First-principles data

DFT (r2SCAN) run on beta-Be(OH)2 finished: hole mass (along c) = 2.7 m_e, hole mass (along a) = 4.6 m_e, hole mass (along b) = 5.2 m_e
r²SCAN+rVV10 run on monoclinic Ru2Re(NH3)10Cl10 (space group No. 12) finished: hole mass (along b) = 16 m_e, hole mass (at 15° from the normal to the ab plane) = 21 m_e
r²SCAN+rVV10 run on NpH4I5 (space group P1) finished: hole mass (at 11° from b) = 8.8 m_e, hole mass (at 20° from [101]) = 25 m_e
r²SCAN+rVV10 run on triclinic C14H14N4 (space group No. 2) finished: hole mass (at 17° from [110]) = 6.3 m_e, hole mass (at 23° from [1−1−1]) = 8.8 m_e, hole mass (at 11° from [101]) = 16 m_e
r²SCAN+rVV10 run on triclinic C13H13ClN2OS (space group No. 2) finished: hole mass (at 3° from b) = 2.9 m_e, hole mass (at 26° from [1−11]) = 5.2 m_e, hole mass (at 6° from [10−1]) = 27 m_e
r²SCAN+rVV10 run on monoclinic C13H11N3O3S (space group No. 5) finished: hole mass (at 2° from a) = 12 m_e, hole mass (along b) = 12 m_e
r²SCAN+rVV10 run on monoclinic Na2Cd2Se2S (space group No. 12) finished: hole mass (at 20° from [10−1]) = 0.46 m_e, hole mass (along b) = 1.7 m_e, hole mass (at 18° from [101]) = 1.9 m_e
r²SCAN+rVV10 run on monoclinic BiIrBr6 (space group No. 5) finished: hole mass (at 8° from [101]) = 1.9 m_e, hole mass (at 6° from [10−1]) = 2.3 m_e, hole mass (along b) = 3.8 m_e
r²SCAN+rVV10 run on C13H21BrMgO (space group P-1) finished: hole mass (at 3° from [1−1−1]) = 3.9 m_e, hole mass (at 24° from b) = 49 m_e
DFT (r2SCAN) run on orthorhombic Ca3MoN4 (space group No. 31) finished: hole mass (along c) = 3.1 m_e, hole mass (along a) = 3.6 m_e, hole mass (along b) = 5.7 m_e
DFT (r2SCAN) run on Cu2S2O7 (space group C2/c) finished: hole mass (at 9° from c) = 4.2 m_e, hole mass (at 9° from the normal to the bc plane) = 9.0 m_e, hole mass (along b) = 12 m_e
r²SCAN+U run on monoclinic Ba3Mn2TaO9 (space group No. 12) finished: hole mass (at 2° from [10−1]) = 0.17 m_e, hole mass (along b) = 3.7 m_e, hole mass (at 18° from [101]) = 4.3 m_e
r²SCAN+U+rVV10 run on tetragonal Tl2MnCrBr6 (space group No. 87) finished: hole mass (in the ab plane) = 9.7 m_e, hole mass (along c) = 0.84 m_e
r²SCAN+rVV10 run on HfI2Br2 (space group P2/c) finished: hole mass (at 7° from [101]) = 0.39 m_e, hole mass (at 7° from [10−1]) = 1.3 m_e, hole mass (along b) = 47 m_e
r²SCAN+rVV10 run on monoclinic K2NbI2Br4 (space group No. 12) finished: hole mass (along b) = 9.3 m_e, hole mass (normal to the ab plane) = 9.7 m_e
DFT (r2SCAN) run on tetragonal SrAgF4 (space group No. 88) finished: hole mass (in the ab plane) = 13 m_e
r²SCAN+rVV10 run on rhombohedral K3Ce3HfS8 (space group No. 166) finished: hole mass (in the ab plane) = 46 m_e
r²SCAN+rVV10 run on monoclinic Tl3YAc2S6 (space group No. 12) finished: hole mass (normal to the ab plane) = 0.26 m_e, hole mass (along a) = 0.56 m_e, hole mass (along b) = 0.57 m_e
DFT (r2SCAN) run on tetragonal Mg2CoH5 finished: hole mass (in the ab plane) = 2.5 m_e, hole mass (along c) = 1.8 m_e
r²SCAN+rVV10 run on monoclinic C4H4CoN2O10V4 (space group No. 11) finished: hole mass (along a) = 2.8 m_e, hole mass (along b) = 3.9 m_e, hole mass (normal to the ab plane) = 15 m_e
DFT (r2SCAN) run on Nd4Si3S12 (space group R3c) finished: hole mass (in the ab plane) = 2.8 m_e, hole mass (along c) = 2.4 m_e
r²SCAN+U run on orthorhombic YMnAlO5 (space group No. 55) finished: hole mass (along b) = 2.5 m_e, hole mass (along a) = 4.0 m_e, hole mass (along c) = 16 m_e
r²SCAN+U+rVV10 run on monoclinic FeSi2O6 (space group No. 15) finished: hole mass (along a) = 3.7 m_e, hole mass (along b) = 7.6 m_e
r²SCAN+rVV10 run on orthorhombic InAl4Se7 (space group No. 31) finished: hole mass (along a) = 3.1 m_e, hole mass (along c) = 6.8 m_e
DFT (r2SCAN) run on orthorhombic BaNdSn2S6 (space group No. 26) finished: hole mass (along a) = 3.0 m_e, hole mass (along c) = 4.0 m_e, hole mass (along b) = 32 m_e
r²SCAN+rVV10 run on trigonal NaInThBr6 (space group No. 163) finished: hole mass (in the ab plane) = 0.90 m_e, hole mass (along c) = 0.65 m_e
r²SCAN+rVV10 run on triclinic C6H4AgN3O3 (space group No. 2) finished: hole mass (at 9° from the normal to the ac plane) = 3.2 m_e, hole mass (at 9° from a) = 9.2 m_e
r²SCAN+rVV10 run on rhombohedral Tl2HgThBr6 (space group No. 146) finished: hole mass (in the ab plane) = 5.2 m_e, hole mass (along c) = 1.5 m_e
r²SCAN+U run on monoclinic MnUF6·3H2O (space group No. 15) finished: hole mass (at 5° from the normal to the ab plane) = 11 m_e
r²SCAN+rVV10 run on triclinic C15H10N4O2 (space group No. 2) finished: hole mass (along [1−10]) = 1.9 m_e, hole mass (at 15° from [10−1]) = 46 m_e
DFT (r2SCAN) run on rhombohedral Ca2Pd3O8 (space group No. 166) finished: hole mass (in the ab plane) = 8.0 m_e, hole mass (along c) = 3.2 m_e
DFT (r2SCAN) run on orthorhombic K2PbO3 (space group No. 62) finished: hole mass (along a) = 4.7 m_e, hole mass (along b) = 37 m_e, hole mass (along c) = 46 m_e